PBEsol gives Ga substituting for Zn in ZnSiO3 (R3m) (1 in 7) (remark: doubtful) a substitution energy of -0.04 eV.
HSE06 predicts that Na replacing La in La₂Cu₂O₅ (Pbam, No. 55) (1/8 substitution) (remark: doubtful: it includes the strain energy of another functional's geometry) has a substitution energy of 5.02 eV.
SevenNet-0 (machine-learned potential) predicts that Si replacing Pt (site 2 of 2) in FePt₃ (P4/mmm, No. 123) (1/24 substitution) has a substitution energy of -1.26 eV.
PBEsol predicts that P replacing Se in Sc₅Se₄ (I4/m, No. 87) (1/12 substitution) has a substitution energy of 0.28 eV.
r2SCAN predicts that Sn substituting for Zr (site 1 of 2) in Hf3Zr2Se6Te4 (P3m1) (1 in 6) (remark: doubtful: it includes the strain energy of another functional's geometry) has a substitution energy of 3.59 eV.
HSE06 predicts that Pb replacing Sn in Sr₂CaSnTe₄ (P2/m, No. 10) (1/4 substitution) has a substitution energy of -0.50 eV.
optPBE-vdW predicts that Ag replacing Pd in A15 Ti₃Pd (1/8 substitution) has a substitution energy of 1.40 eV.
HSE06 predicts that Sb replacing Mg in Li₂CaMgCl₆ (R3, No. 146) (1/4 substitution) (remark: doubtful: it includes the strain energy of another functional's geometry) has a substitution energy of 5.34 eV.
PBEsol gives Te replacing S in Nb₂SC MAX phase (P6₃/mmc, No. 194) (1/8 substitution) a substitution energy of 2.57 eV.
r2SCAN predicts that H substituting for O (4-fold site) in high-pressure clinoenstatite (MgSiO3) (C2/c) (1 in 24) (remark: doubtful: the cell isn't fully relaxed) has a substitution energy of 7.66 eV.
r2SCAN+rVV10 gives Mg replacing Ti in TiCu₂ (P6/mmm, No. 191) (1/9 substitution) a substitution energy of 1.18 eV.
r2SCAN gives Co substituting for Pt in Nb2PtSi2 (P4/mbm) (1 in 6) a substitution energy of 0.87 eV.
PET-OMat-S (machine-learned potential) predicts that Te substituting for S in KCuS (Pnma) (1 in 8) has a substitution energy of 0.81 eV.
r2SCAN gives Al replacing Cu in CuPbF₆ (P1̄, No. 2) (1/4 substitution) a substitution energy of -7.81 eV.
rVV10 predicts that Mo substituting for Sb (3-fold site) in Sb2AsS2 (C2/m) (1 in 12) has a substitution energy of 1.71 eV.
r2SCAN+rVV10 predicts that Pd replacing Ni in Rh₃NiZn₄ (P4/mmm, No. 123) (1/4 substitution) has a substitution energy of -0.64 eV.
PET-OMat-S (machine-learned potential) gives In replacing Al in MoSi2-type Au₂Al (I4/mmm, No. 139) (1/9 substitution) a substitution energy of 0.87 eV.
mBEEF gives Te replacing S (site 2 of 8) in MoVSn₂S₈ (P3m1, No. 156) (1/32 substitution) (remark: doubtful: it includes the strain energy of another functional's geometry) a substitution energy of 1.39 eV.
PET-OMat-S (machine-learned potential) gives Fe replacing Pt (5-fold site) in Sr₃Pt₄Ga₇ (P1̄, No. 2) (1/8 substitution) a substitution energy of 2.41 eV.
r2SCAN gives Si replacing N (site 3 of 4) in Y₆ScInN₈ (P2/m, No. 10) (1/16 substitution) a substitution energy of 5.29 eV.
HSE06 gives I replacing Se in Cu₂CdSnS₂Se₂ (Fmm2, No. 42) (1/8 substitution) a substitution energy of 1.28 eV.
HSE06 predicts that Ga replacing Si in wurtzite-stannite Ag₂ZnSiS₄ (1/4 substitution) has a substitution energy of 1.16 eV.
optB88-vdW gives Hf replacing Ti (site 2 of 2) in Th2S3-type Ti₂O₃ (Pnma, No. 62) (1/16 substitution) (remark: doubtful: it includes the strain energy of another functional's geometry) a substitution energy of -0.33 eV.
mBEEF predicts that Fe replacing Zn in InGaZnO₄ (R3m, No. 160) (1/4 substitution) (remark: doubtful: it includes the strain energy of another functional's geometry) has a substitution energy of 0.92 eV.
HSE06 gives Cu replacing Pt in Sc₄PtAu₂Zn (R3̄m, No. 166) (1/4 substitution) (remark: doubtful: it includes the strain energy of another functional's geometry) a substitution energy of 2.24 eV.
PBEsol gives B replacing Be in K₂SrBe₂F₈ (R3̄m, No. 166) (1/8 substitution) a substitution energy of 4.90 eV.
vdW-DF-cx gives Se replacing Br (next to 6 K) in CsK₂Br₃ (P3̄m1, No. 164) (1/12 substitution) (remark: doubtful: it includes the strain energy of another functional's geometry) a substitution energy of 3.15 eV.
PBEsol gives Ti replacing W in TaWMo₃N₅ (P3m1, No. 156) (1/4 substitution) a substitution energy of -3.88 eV.
MACE-MPA-0 (machine-learned potential) gives O replacing S (site 1 of 2) in Zr₄S₂Se₅Te (P3m1, No. 156) (1/6 substitution) (remark: doubtful: it includes the strain energy of another functional's geometry) a substitution energy of -2.40 eV.
PBEsol gives Hf replacing Sn in Cu₂ZnSnS₄ (I4̄2m, No. 121) (1/4 substitution) a substitution energy of -2.48 eV.
r2SCAN predicts that O replacing N (site 2 of 2) in Nb₆CN₂ (P312, No. 149) (1/6 substitution) has a substitution energy of -1.04 eV.
MACE-MPA-0+D3(BJ) (machine-learned potential) gives S replacing O in Ca₄PdO₆ (R3̄c, No. 167) (1/24 substitution) a substitution energy of 2.47 eV.